First-principles data

fluorinated (-111) facet of m-HfO<sub>2</sub> (θ_F = 18.3 nm⁻²), surface F atom (bonded to Hf, and to Mg of the adsorbate; 0.1 Å above the adsorbate-free surface's top heavy atom) beside intact adsorbed MgCp2, adsorption density 0.76 nm⁻² by r²SCAN ΔSCF on r²SCAN+rVV10 geometries (remark: its lab check passed, but had no case like this; the surface is metastable, as it has a lower form; partly dissociated, with a bond stretched by over 18%; a bond of the surface opens) => core-level F 1s binding energy (from the vacuum level of the adsorbate-free surface, calibrated to one measured line) 692.67 eV
amorphous HfO<sub>2</sub> on an amorphous In<sub>2</sub>O<sub>3</sub> substrate, added F atom (bonded to 2 Hf at 2.11 Å with an angle of 139°; 5.5 Å into the amorphous HfO2 from the interface) at an O vacancy with added F (charge +1; 5.5 Å into the amorphous HfO2 from the interface) in a stack by HSE06 ΔSCF (remark: atoms' shifts narrowly missed their lab check; one small model of the interface) => core-level F 1s binding energy (from the valence band maximum of amorphous In2O3, calibrated to one measured line) 683.30 eV
(0001)-oriented hexagonal La<sub>2</sub>O<sub>3</sub> with a hydroxylated surface carrying 10.0 OH sites per nm², F atom (bonded to 3 La of the surface) of reacted ClF3 (split into ClF2 (on La) and F (on La)), adsorption density 0.83 nm⁻² by PBEsol ΔSCF on r²SCAN+rVV10 geometries (remark: its lab check passed, but had no case like this; one of several forms of this termination; the surface is metastable, as it has a lower form; other products may be lower; a little less sure, as it converged slowly) => core-level F 1s binding energy (from the vacuum level of the adsorbate-free surface, calibrated to one measured line) 687.49 eV
bare InAs(110), F atom (in F5W; bonded to W; F-W 1.90 Å; one of 4 alike) of the adsorbed product of the step WF6 → WF5* + F*, coverage 0.64 per nm² by r²SCAN ΔSCF on r²SCAN+rVV10 geometries (remark: its lab check passed, but had no case like this; the product may have lower forms; less sure, as electrons probably drifted into a level that the hole pulls down) => core-level F 1s binding energy (from the vacuum level of the adsorbate-free surface, calibrated to one measured line) 689.98 eV
wurtzite ZnO(10-10) face after fluorination to 11.9 F atoms per nm², surface F atom (bonded to Zn, and to Al of the adsorbate; 0.1 Å below the adsorbate-free surface's top heavy atom) beside reacted AlMe2Cl (split into C2H6Al (on F, O and Zn) and Cl (on Zn)), adsorption density 0.75 nm⁻² by r²SCAN ΔSCF on r²SCAN+rVV10 geometries (remark: its lab check passed, but had no case like this; the surface is metastable, as it has a lower form; other products may be lower) => core-level F 1s binding energy (from the vacuum level of the adsorbate-free surface, calibrated to one measured line) 691.95 eV
bare β-Si3N4(0001), F atom (bonded to C; one of 2 alike) of intact adsorbed CHF3, coverage 0.67 per nm² by PBEsol ΔSCF on r²SCAN+rVV10 geometries (remark: its lab check passed, but had no case like this; the surface is metastable, as it has a lower form; at best metastable, as a reacted form is lower; less sure, as electrons probably drifted into a level that the hole pulls down) => core-level F 1s binding energy (from the vacuum level of the adsorbate-free surface, calibrated to one measured line) 694.98 eV
bare MgO(100), F atom (in C5HF6O2; bonded to C; one of 6 alike) of reacted hexafluoroacetylacetone (enol) (split into C5HF6O2 (on Mg) and H (on O)), coverage 0.71 per nm² by HSE06 ΔSCF on r²SCAN+rVV10 geometries (remark: its lab check passed, but had no case like this; other products may be lower) => core-level F 1s binding energy (from the vacuum level of the adsorbate-free surface, calibrated to one measured line) 693.03 eV
clean c-TaN(100) with a distorted structure, F atom (bonded to Si) of intact adsorbed SiF4, adsorption density 0.65 nm⁻² by PBEsol ΔSCF on r²SCAN+rVV10 geometries (remark: its lab check passed, but had no case like this; the thin slab distorts; the surface is metastable, as it has a lower form; partly dissociated, with a bond stretched by over 18%; the slab is probably too thin, so it may be 0.4 eV off) => core-level F 1s binding energy (from the Fermi level, calibrated to one measured line) 685.99 eV
bare (10-10) face of GaN, F atom (bonded to Si, and to Ga of the surface; F-Si 1.92 Å, F-surface Ga 1.92 Å) of intact adsorbed SiF4, adsorption density 1.01 nm⁻² by PBEsol ΔSCF on r²SCAN+rVV10 geometries (remark: its lab check passed, but had no case like this; partly dissociated, with a bond stretched by over 18%) => core-level F 1s binding energy (from the vacuum level of the adsorbate-free surface, calibrated to one measured line) 690.59 eV
clean In<sub>2</sub>O<sub>3</sub>(111) (bixbyite, space group Ia-3), F atom (in F5Mo; bonded to Mo, and to In of the surface; F-Mo 1.93 Å, F-surface In 2.30 Å; one of 2 alike) of reacted MoF6 (split into F5MoO (with O from the slab, on In) and F (on In)), adsorption density 0.56 nm⁻² by r²SCAN ΔSCF on r²SCAN+rVV10 geometries (remark: its lab check passed, but had no case like this; other products may be lower; less sure, as electrons probably drifted into a level that the hole pulls down) => core-level F 1s binding energy (from the vacuum level of the adsorbate-free surface, calibrated to one measured line) 691.15 eV
bare, unpassivated (0001) surface of the α polymorph of Al<sub>2</sub>O<sub>3</sub>, F atom (in F3S; bonded to S; F-S 1.56 Å; one of 2 alike) of reacted SF4 (split into F3S (on O) and F (on Al)), adsorption density 0.73 nm⁻² by PBEsol ΔSCF on r²SCAN+rVV10 geometries (remark: its lab check passed, but had no case like this; other products may be lower; less sure, as electrons probably drifted into a level that the hole pulls down) => core-level F 1s binding energy (from the vacuum level of the adsorbate-free surface, calibrated to one measured line) 692.89 eV
AlN(0001), with three F for every four top Al atoms, surface F atom (bonded to Al, and to Hf of the adsorbate; 0.2 Å below the adsorbate-free surface's top heavy atom; one of 2 alike) beside intact adsorbed Hf(NMe2)4, coverage 1.00 per nm² by PBEsol ΔSCF on r²SCAN+rVV10 geometries (remark: its lab check passed, but had no case like this; the slab has an unscreened polarization field; partly dissociated, with a bond stretched by over 18%; the slab's own field lowers the top's lines by roughly 0.55 eV against the substrate's; a bond of the surface opens) => core-level F 1s binding energy (from the vacuum level of the adsorbate-free surface, calibrated to one measured line) 692.18 eV